Simulation summary

SrMgAu2Ga2 (P-3m1)
functional: r²SCAN
lattice constant a: 4.451 Å
lattice constant c: 7.495 Å
density: 8.332 g/cm³
mean distance to the nearest neighbour: 2.772 Å
shortest distance between two atoms: 2.571 Å